tetragonal Ga2InLaPt (P4/nmm, tetragonal), (100) surface, 8.8 Å film by DFT-r2SCAN -> density of states within about 0.2 eV of the Fermi level 0.567 states/eV per atom
hexagonal ditantalum nitride (P-31m, trigonal) by DFT-PBEsol -> density of states within about 0.4 eV of the Fermi level 0.368 states/eV per atom
monoclinic IrLa4PdTe2 (P2/m, monoclinic), point defect Te(Ir)^{0}, 32-atom cell, from the pure elements by DFT-PBEsol -> defect formation energy -1.79 eV
CaCuBi2 (P4/nmm) by DFT-HSE06 (remark: doubtful) -> density of states within about 0.4 eV of the Fermi level 0.380 states/eV per atom
HfAu4Ga (Cmmm) by DFT-HSE06 -> density of states within about 0.2 eV of the Fermi level 0.180 states/eV per atom
trigonal ordered In0.5Ga0.5S0.375Se0.625 (P3m1, trigonal), point defect Ga(i)^{0}, 48-atom cell, from the pure elements by rVV10 -> defect formation energy 1.21 eV
NbMo3 (R-3m), (0001) surface, 4.6 Å film by DFT-r2SCAN -> surface energy 3.07 J/m²
Pb4Cd2S3Se3 (C2/m), (010) surface, 6.2 Å film by DFT-r2SCAN -> surface energy 0.56 J/m²
cubic AlCuPt (F-43m, cubic) by DFT (LDA) -> density of states within about 0.2 eV of the Fermi level 0.355 states/eV per atom, mean Fermi velocity 8.664 10⁵ m/s
hexagonal lead sulfide (P6_3/mmc, hexagonal), (11-20) surface, 8.1 Å film by DFT-PBEsol -> ionization potential 4.47 eV [experiment: PbS (Fm-3m): ionisation energy 5 eV (photoemission threshold)]
orthorhombic Ni3Y2 (Cmce, orthorhombic) by DFT-HSE06 -> density of states within about 0.2 eV of the Fermi level 0.482 states/eV per atom
silver aluminum telluride, (010)-oriented film, about 9 Å thick ({110} on the underlying cubic axes), with Se for the outermost Te by PBEsol+D3(BJ) -> ionization potential 5.45 eV
A15 AlMo3, point defect Pb(Mo), 1 in 24 by DFT-HSE06 -> density of states within about 0.4 eV of the Fermi level 0.407 states/eV per atom
trigonal RhRu2 (P3m1, trigonal), point defect Pd(Rh) (site 4 of 4), 8.33% Pd by DFT-PBEsol -> lattice constant a 2.693 Å, lattice constant c 25.62 Å, mean distance from the doped site to its 12 nearest neighbours 2.687 Å, change in volume per atom 0.242 %
TaTi3V6Cu2 (R3m) by DFT-r2SCAN -> density of states within about 0.4 eV of the Fermi level 1.119 states/eV per atom, energy of mixing from Ti2V3Cu and Ta2V3Cu in the R-3m structure 3.281 meV/atom
monoclinic RbSc5Se8 (C2/m, monoclinic) by DFT-r2SCAN -> energy of formation -1.97 eV per atom
SbScO3 (R3m) by SevenNet-l3i5+D3(BJ) (machine-learned potential) -> bulk modulus 84 GPa
hexagonal ClH2Y (P6/mmm, hexagonal), point defect Se(Cl), 25% Se by DFT-PBEsol (remark: doubtful) -> net spin moment of the cell 0.440 μB, largest spin moment on one atom 0.214 μB
rhombohedral boron monoselenide (R3m, rhombohedral), ultrathin sheet, 2 layers by PBEsol+D3(BJ) -> ionization potential 5.03 eV
monoclinic Bi5Sb7 (Cm, monoclinic), (010) surface, 6.6 Å film by DFT-r2SCAN -> mean distance to the nearest neighbour 2.839 Å, distance between the film's outermost nuclei 4.156 Å, shortest distance between two atoms 2.748 Å
monoclinic InK2O4Sc (P2/m, monoclinic) by DFT-r2SCAN -> volume 14.2 Å³ per atom
tetragonal Cu6PtZn (P4/mmm, tetragonal) by DFT-r2SCAN -> lattice constant a 5.169 Å, lattice constant c 3.657 Å
CrSi2-type tantalum digermanide, (11-20) surface, 4.1 Å film by DFT-PBEsol -> work function 4.54 eV
monoclinic InPS2Se2 (C2, monoclinic), (100) surface, 8.8 Å film by DFT-r2SCAN (remark: doubtful: it includes the strain energy of another functional's geometry) -> surface energy 0.35 J/m²
orthorhombic Ca4CuNi (Pmn2_1, orthorhombic) by DFT-HSE06 -> calculated band gap 0.00 eV
orthorhombic CoH3Sc (Cmcm, orthorhombic), point defect V(Sc)^{0}, 40-atom cell, from the pure elements by DFT-r2SCAN (remark: doubtful: it includes the strain energy of another functional's geometry) -> defect formation energy 4.47 eV
FeCo3Ga2 (P4/mmm) by DFT-r2SCAN (remark: doubtful: the cells may be in different spin or electronic states, so their differences needn't come from the stated change) -> net moment 0.85 μB per atom
hexagonal InNTi2 (P6_3/mmc, hexagonal), (10-10) surface, 10.6 Å film by r2SCAN+SOC -> density of states within about 0.2 eV of the Fermi level 0.834 states/eV per atom
cubic francium astatide (Pm-3m, cubic) by DFT-PBEsol -> Poisson's ratio (Hill average) 0.249, longitudinal speed of sound in a polycrystal 1.753 km/s, transverse speed of sound in a polycrystal 1.014 km/s, elastic Debye temperature 90.35 K
monoclinic Fe5Ni6Si (C2/m, monoclinic), point defect V(Ni)^{0} (next to 7 Fe, 4 Ni and 1 Si), 24-atom cell, from the pure elements by BEEF-vdW (remark: doubtful: it includes the strain energy of another functional's geometry) -> defect formation energy 1.61 eV
hexagonal CoTa (P6_3/mmc, hexagonal), point defect Ta(Co)^{0}, 36-atom cell, Co-rich by optPBE-vdW (remark: doubtful: it includes the strain energy of another functional's geometry) -> defect formation energy 1.80 eV
MnBiO4 (Cmmm), (010) surface, 13.5 Å film by r2SCAN+rVV10 -> density of states within about 0.2 eV of the Fermi level 0.159 states/eV per atom, spin polarisation near the Fermi level 94.06 %, largest spin moment on one atom 3.128 μB